compound & space group & functional & remark & hole effective mass (harmonic mean over directions) [m_e] \\
\hline
Cu$_{2}$MgCl$_{4}$ & Aem2 & GFN1-xTB (tight binding) & doubtful & 5.022 \\